Computed values

Formula, Symmetry, System, Theory, Remark, Result
monoclinic HfO2, -, "Ti interstitial (Ti_{i}), μ_tot(q = +1) = 1 μB, μ_tot(q = 0) = 0 μB", HSE, "the spin is unsure; such barriers missed their lab check, and real ones can be far lower", "Eb,n (classical, CC diagram, q = +1 before capture) 0.00 eV; Marcus electron-capture barrier, q = +1 0.00 eV"
beta-Si3N4, P63/m, "P on Si's site next to interstitial H, net spin 0 μB at charge 0 and 1 μB at charge -1", r²SCAN, "it has rearranged away from the named sites; one charge is never the lowest (negative U); from an extrapolated curve; such barriers missed their lab check, and real ones can be far lower", "Eb,n (classical, CC diagram, q = 0 before capture) 0.05 eV; Marcus electron-capture barrier, q = 0 0.05 eV; activation barrier for capture of a hole at charge -1, Marcus model 0.52 eV"
HfZrO4, Pc, "Mg on Hf's site, net spin 0 μB at charge 0 and 1 μB at charge -1", HSE, "the same atoms are lower as another defect; one charge is never the lowest (negative U); one vibration describes it poorly; from an extrapolated curve; such barriers missed their lab check, and real ones can be far lower", "Eb,n (classical, CC diagram, q = 0 before capture) 0.02 eV; Marcus electron-capture barrier, q = 0 0.00 eV"
4H-SiC, "P63mc, no. 186", "complex of a vacancy on the C sublattice and a vacancy on the C sublattice (VC–VC), kk configuration on C sites, total magnetic moment 0 μ_B for q = 0 and 1 μ_B for q = -1", DD-r2SCAN, "from an extrapolated curve; such barriers missed their lab check, and real ones can be far lower", "Eb,n (classical, CC diagram, q = 0 before capture) 0.24 eV"
GaN, -, "complex of the H interstitial and Sc replacing Ga (H_{i}–Sc_{Ga}), μ_tot(q = 0) = 1 μB, μ_tot(q = -1) = 0 μB", HSE, "one charge is never the lowest (negative U); the pair isn't bound at some charges; from an extrapolated curve; such barriers missed their lab check, and real ones can be far lower", classical barrier for hole capture at charge state -1 (configuration-coordinate diagram) 0.40 eV
Ge, -, "Hg at a substitutional site (HgGe), μ_tot(q = -1) = 1 μB, μ_tot(q = -2) = 0 μB", r²SCAN, "the carrier changes its orbital on the way; depends on the cell's size; from an extrapolated curve; such barriers missed their lab check, and real ones can be far lower", classical barrier for hole capture at charge state -2 (configuration-coordinate diagram) 0.63 eV
monoclinic ZrO2, -, "F interstitial (F_{i}), net spin moment: 2 μB for charge +1, 1 μB for charge 0, metastable defect configuration for charge +1", HISS, "the same atoms are lower as another defect; the carrier changes its orbital on the way; the host also self-traps holes; from an extrapolated curve; such barriers missed their lab check, and real ones can be far lower", classical barrier for hole capture at charge state 0 (configuration-coordinate diagram) 0.06 eV
Si, -, "Mo interstitial (Mo_{i}), μ_tot(q = +1) = 1 μB, μ_tot(q = 0) = 0 μB", DD-r2SCAN, "from an extrapolated curve; such barriers missed their lab check, and real ones can be far lower", classical barrier for hole capture at charge state 0 (configuration-coordinate diagram) 0.14 eV
α-quartz SiO2, P3221, "Pd on Si's site, net spin 1 μB at charge -1 and 0 μB at charge -2, in a metastable form at charge -1", HSE, "a lower state was found; such barriers missed their lab check, and real ones can be far lower", "Eb,n (classical, CC diagram, q = -1 before capture) 0.88 eV; Marcus electron-capture barrier, q = -1 0.58 eV"
monoclinic Ga2O3, -, "C interstitial (C_{i}), net spin moment: 0 μB for charge 0, 1 μB for charge -1, metastable defect configuration for charge 0", r²SCAN, "a lower electronic state was found; one vibration describes it poorly; such barriers missed their lab check, and real ones can be far lower", "Eb,n (classical, CC diagram, q = 0 before capture) 1.92 eV"
A-type La2O3, -, "vacancy on the O sublattice (VO), on O bonded to 4 La at 2.39 Å on average, magnetization 0 μB per cell at charge +2 and 1 μB per cell at charge +1, not the lowest-energy form at charge +1", HSE, "the host also self-traps holes; such barriers missed their lab check, and real ones can be far lower", "classical barrier for hole capture at charge state +1 (configuration-coordinate diagram) 2.27 eV; activation barrier for capture of a hole at charge +1, Marcus model 1.65 eV"